First-principles data

Compound; Space group; System; Method; Remark; Result
L12-ordered Au3Cu; -; Hf_Cu center, substitution level 1/8; vdW-DF3-opt1; -; DOS near EF (about ±0.4 eV) 0.368 states/eV per atom
NiCuAl; Cmcm; (010) slab, film thickness 17.6 Å; DFT-PBEsol; -; specific surface energy 2.15 J m⁻²
LaCoNiAs2; Cmme; Ga_As center (4-fold site), substitution level 1/12; DFT-PBEsol; -; substitutional energy 0.84 eV
Co3IrSb4P4; P1; -; DFT (r2SCAN); doubtful: the gap is so narrow that the bands may be inverted; mh* (harmonic average over directions) 0.380 m₀